Compound  Space group  Functional  Spin magnetisation [T]
NiGePoO  P4/nmm  r2SCAN + SOC  0.05